First-principles data

trigonal Si$_{4}$Ge$_{3}$Sn in #156, V$_{\mathrm{Si}}$[0] (next to 1 Si and 3 Sn), relative to the pure elements, supercell of 32 atoms / DFT (LDA) (remark: doubtful: it includes the strain energy of another functional's geometry) / defect formation energy 1.7 eV
trigonal Hf$_{3}$TiSi$_{2}$C$_{6}$ in #157 / DFT (LDA) / density 7.742 g/cm³ / mean distance to the nearest neighbour 1.962 Å / lattice constant a 6.078 Å / lattice constant c 4.771 Å / mean distance from Si to its 4 nearest neighbours 1.956 Å / mean distance from Ti to its 4 nearest neighbours 2.113 Å
rhombohedral Na$_{2}$ClBr in #166, (10$\bar{1}$0) surface, slab thickness = 10.8 Å / HSE03 / theoretical smallest direct gap 3.771 eV
monoclinic Sn$_{2}$HfGeN$_{4}$ in #8, Sb$_{\mathrm{Ge}}$, sublattice concentration 1/4 / BLYP / theoretical widest gap near the Fermi level 0.889 eV / theoretical gap between filled and empty levels 0.000 eV
MgS2 in R-3m, (11-20) surface, 21.9 Å film / DFT (LDA) / ionization potential 5.2 eV
rhombohedral BiSbSTe$_{2}$ in #160, 2D slab, number of layers: 2 / PBE+D3(BJ) / cleavage energy 0.4 J/m²
hexagonal CuAl$_{2}$SiN$_{4}$ in #187, (11$\bar{2}$0) surface, slab thickness = 4.7 Å / DFT-PBE / density of states within about 0.2 eV of the Fermi level 0.299 states/eV per atom
Sc2InGaN4 in Pmm2 / DFT-r2SCAN (remark: doubtful) / hole mass (harmonic mean over directions) 0.583 m_e
orthorhombic calcium lead titanium oxide (CaPbTi$_{2}$O$_{6}$) in #25 / DFT-PBEsol / static permittivity 28 [experiment: Ca0.50Pb0.50TiO3 (alloy): static permittivity = 525 (298 K, approximate, ~80 nm thick polycrystalline film)]
trigonal tungsten molybdenum vanadium sulfide (W$_{2}$MoVS$_{8}$) in #156, Sb$_{\mathrm{S}}$ (site 6 of 8), dopant: Sb, 12.5% / PBE+D3(BJ) / density of states within about 0.4 eV of the Fermi level 0.276 states/eV per atom / spin polarisation near the Fermi level -11.36 % / net spin moment of the cell 0.768 μB / largest spin moment on one atom 0.709 μB
MgZnO2, (11-20) film, about 8 Å thick ({110} on the underlying cubic axes) / DFT-PBEsol / electron affinity 3.8 eV
orthorhombic SiSe$_{2}$, Al$_{\mathrm{Si}}$, biaxial ε$_{∥}$ = +1% on (100), 8.33% Al / rev-vdW-DF2 (remark: doubtful: the moment doesn't fit the electron count, so bands are partly filled on this k-mesh) / net spin moment of the cell 0.766 μB / largest spin moment on one atom 0.058 μB
orthorhombic Zr$_{2}$NbCN$_{2}$ in #44, (010) surface, slab thickness = 9.1 Å / r²SCAN+rVV10 / work function 2.7 eV
WMo2ReS8 in Pmm2, #25, neutral S vacancy (VS) (next to 1 Mo and 2 W), 24-atom supercell, elemental reference states / PET-MAD-S 1.6 (machine-learned potential) (remark: doubtful: it includes the strain energy of another functional's geometry) / defect formation energy 3.2 eV
corundum-type In2O3 in R-3c, (0001) surface, 7.4 Å film / DFT-PBE / electron affinity 5.1 eV [experiment: In2O3 (Ia-3): electron affinity = 4.5 eV]
trigonal SnSSe in #156, 2D slab, number of layers: 3 / PBE+D3(BJ) (remark: doubtful) / electron affinity 5.2 eV